First-principles data

With r2SCAN+rVV10, we obtain for AgTaS₂ (P6₃mc) a V/N of 17.8 A^3/atom.